Simulation summary

| Crystal | Space group | System | Functional | Remark | Solute-vacancy binding energy (positive if they attract) [eV] |
|---|---|---|---|---|---|
| Ni₂Si (dinickel silicide) | Pnma | Ca diffusion by exchange with a vacancy, Ni-substitutional, in a pair with V_Ni, axes chosen so that c > a > b | PBEsol on r2SCAN geometries | not checked against measurements | 0.52 |
| ZrN | Fm-3m | Sb migration by the vacancy mechanism, on Zr's site, paired with a vacancy of Zr | r²SCAN | not checked against measurements | 0.31 |
| TiSi₂ (titanium disilicide) | Cmcm | Au diffusion by exchange with a vacancy, Si-site substitution plus Si vacancy, a < c < b cell convention | RPBE on r2SCAN geometries | not checked against measurements | -0.15 |
| MoP (molybdenum monophosphide) | P-6m2 | Ga diffusion by exchange with a vacancy, substituting for P, as a complex with a vacant P site | RPBE on r2SCAN geometries | not checked against measurements | 0.00 |
| Ru2Al3 | I4/mmm | Ge migration by the vacancy mechanism, on Al's site, paired with a vacancy of Al | RPBE on r2SCAN geometries | not checked against measurements | 0.14 |
| V₂AlC (vanadium aluminium carbide) | P6₃/mmc | K diffusion by exchange with a vacancy, substituting for Al, as a complex with a vacant Al site | PBEsol on r2SCAN geometries | not checked against measurements | 0.93 |